Calculated properties

At the r2SCAN+rVV10 level, Mn2STe (Pm) (-0.75% uniaxial strain along [100]) shows an average electron effective mass of 1.19 m₀.
According to DFT-PBE, Pb3Ti2SnO9 (P4mm) has an average electron effective mass of 0.78 m₀.
At the PBEsol+U level, tetragonal ordered GeZr0.5Ti0.5O3 (I4mm, no. 107) shows an average electron effective mass of 0.44 m₀.
According to WC, trigonal Be2CdN2 (P-3m1, no. 164) (on the lattice of MgBe2N2) has an average electron effective mass of 0.47 m₀.
At the DFT-PBEsol level, trigonal Na2SeO3 (sodium selenite) (P321, no. 150) (+2.25% biaxial strain in the (0001) plane) shows an average electron effective mass of 1.15 m₀.
At the r2SCAN+D3(BJ) level, rhombohedral InSbSe3 (R3m, no. 160) (-0.75% biaxial strain in the (0001) plane) shows an average electron effective mass of 0.18 m₀.
According to GLLB-SC, Pb2AlBiO6 (Fm-3m) (at 4 GPa) (remark: doubtful: the differences between the cells may be largely numerical noise or rounding) has an average electron effective mass of 0.30 m₀.
According to DFT-PBEsol, orthorhombic PbF2 (lead difluoride) (P212121, no. 19) (+6.75% shear strain between [100] and [010]) has an average electron effective mass of 0.77 m₀.
According to DFT (LDA), orthorhombic Br5CsIPdRb (Imm2, no. 44) (remark: doubtful: the gap is so narrow that the bands may be inverted) has an average electron effective mass of 0.44 m₀.
According to DFT (LDA), SnGe3SSe3 (Pm) has an average electron effective mass of 0.18 m₀.
According to rev-vdW-DF2, hexagonal ordered W0.5Mo0.5Se2 (P-6m2, no. 187) has an average electron effective mass of 0.53 m₀.
At the GFN1-xTB (tight binding) level, trigonal C6PbSi5 (P3m1, no. 156) shows an average electron effective mass of 0.75 m₀.
According to DFT-PBEsol, a sheet of As2Te3 has an average electron effective mass of 1.23 m₀.
At the rev-vdW-DF2 level, trigonal S4Se4Sn3Zr (P-3m1, no. 164) (on the lattice of Sn3GeS4Se4) shows an average electron effective mass of 0.44 m₀.
According to DFT-r2SCAN, a two-dimensional crystal of Sb2Se2Te (+2.25% uniaxial strain in its plane, at right angles to a shortest lattice vector, other dimensions held) has an average electron effective mass of 0.12 m₀.
At the DFT-PBE level, orthorhombic ordered BaZr0.5Ti0.5O3 (Amm2, no. 38) (+3% biaxial strain in the (001) plane, other dimensions held) shows an average electron effective mass of 1.24 m₀.
According to DFT-r2SCAN, Ca2TiSnO6 (P4/mmm) (remark: doubtful) has an average electron effective mass of 0.69 m₀.
According to DFT-PBE, Ge3Si3N8 (P-6) has an average electron effective mass of 0.36 m₀.
At the DFT (LDA) level, orthorhombic CdO4SiZn (Imma, no. 74) shows an average electron effective mass of 0.26 m₀.
According to r2SCAN+D3(BJ)-ATM, cubic HfO6SiSr2 (Fm-3m, no. 225) has an average electron effective mass of 0.73 m₀.
At the DFT (LDA) level, H2O (P42nm) (+2.4% uniaxial strain along [001]) shows an average electron effective mass of 0.42 m₀.
At the DFT-PBE level, TiSiC2 (P3m1) (P3m1 order with 38% unlike pairs) shows an average electron effective mass of 0.89 m₀.
At the DFT-PBE level, tetragonal As2Ba4O (I4/mmm, no. 139) (on the lattice of Sr4As2O) (remark: doubtful: the gap is so narrow that the bands may be inverted) shows an average electron effective mass of 0.07 m₀.
At the TPSS level, cubic NaMnF3 (sodium manganese trifluoride) (Pm-3m, no. 221) shows an average electron effective mass of 0.56 m₀.
At the DFT-PBE level, trigonal C5GeSi5Sn (P3, no. 143) (remark: doubtful) shows an average electron effective mass of 0.35 m₀.
According to DFT-PBEsol, tetragonal Ba2O6SnZr (P4/mmm, no. 123) (+1.5% uniaxial strain along [001]) has an average electron effective mass of 0.31 m₀.
At the DFT-PBE level, monoclinic ordered Hg0.125Mg0.875S0.75Se0.25 (Cm, no. 8) shows an average electron effective mass of 0.25 m₀.
At the DFT-PBEsol level, tetragonal ordered SrHf0.5Ti0.5O3 (P4/mmm, no. 123) (-1.5% biaxial strain in the (100) plane) shows an average electron effective mass of 0.59 m₀.
According to DFT-r2SCAN, Pb6S5Se (P-6m2) (remark: doubtful) has an average electron effective mass of 0.30 m₀.
At the DFT-PBE level, BiSbSe3 (Cc) (-1% biaxial strain in the (100) plane) shows an average electron effective mass of 0.24 m₀.
According to GLLB-SC, SiMoN2Cl4 (Amm2) has an average electron effective mass of 1.52 m₀.
According to DFT-r2SCAN, orthorhombic InNbO4 (indium niobate) (Cmmm, no. 65) has an average electron effective mass of 0.72 m₀.